Within TASK, a C dangling bond (backed by three C, a C on a Si site of the top layer) with As in place of the C near the interface of SiO2 on the polar faces of 4H-SiC (model 4) (1.1 Å from the SiO<sub>2</sub>/4H-SiC(0001) Si-face interface (interface 1), on the 4H-SiC side) (remark: one site in one model; one charge is only metastable; the same calculation in HSE06 missed its lab check) is found to have a transition level above valence band of 4H-SiC (+2/+1) of -0.90 eV, a transition level above valence band of 4H-SiC (+1/0) of -0.29 eV and a transition level above valence band of 4H-SiC (0/-2) of 3.70 eV.